When a surface Ru atom (bonded to 9 Ru, and to Cl of the adsorbate; level with the adsorbate-free surface's top heavy atom) beside intact adsorbed SiMe3Cl on pristine ruthenium (0001) substrate (adsorbed at a surface density of 0.99 × 10¹⁴ per cm²) is calculated with r2SCAN ΔSCF on r2SCAN+rVV10 geometries (remark: its lab check passed, but had no case like this; at best metastable, as a reacted form is lower), the core-level Ru 3d5/2 binding energy (from the Fermi level, calibrated to one measured line) is 279.72 eV, the core-level Ru 3d5/2 binding-energy shift (relative to the substrate's own line) is -0.28 eV, the initial-state part of the Ru 3d5/2 shift (relative to the substrate's own line) is -0.23 eV and the final-state (screening) part of the Ru 3d5/2 shift (relative to the substrate's own line) is -0.05 eV.